At the r2SCAN+U level, AcFeO3 (Pm-3m) shows a volume of 12.6 Å³ per atom.

According to DFT (r2SCAN), Cr2CsNS2 (Pmm2) has a volume of 19.4 Å³ per atom.

According to rev-vdW-DF2, BC3 (R-3m) has a formation energy of 0.19 eV per atom.

At the hybrid DFT (HSE06) level, RuP4H4 (C2/c) shows a calculated band gap of 2.16 eV.